First-principles data

When Br3 Cl1 H2 Sc2 (P3m1) is calculated with LDA, the elastic constant C13 is 11.22 GPa, the elastic constant C33 is 42.80 GPa, the elastic constant C44 is 9.68 GPa and the Poisson's ratio (Hill average) is 0.248.
When Ba1 In2 (P63/mmc) is calculated with PBEsol, the energy of formation is -0.5 eV per atom.